Computed values

Formula & System & Theory & Remark & Log10 of the equilibrium fractional coverage by the intact molecule, ignoring reactions (250 °C) \\
\hline
methylated a-SiO$_{2}$ representing SiOCH, with surface densities of 2.8 nm⁻² for Si-CH$_{3}$ and 1.4 nm⁻² for OH & bis(cyclopentadienyl)ruthenium adsorbed on a full inhibitor layer of butylphosphonic acid (bound by BuPO3H2 + OH* → PC4H10O3* + H2O; 0.7 per nm²), cell footprint 1.45 nm², gas pressure set to 10 Pa & transition-state theory on r2SCAN+rVV10 & not checked against measurements; one patch of a glass that a learned potential made; the slab may have a lower form; with estimated vibrations & -5.8 \\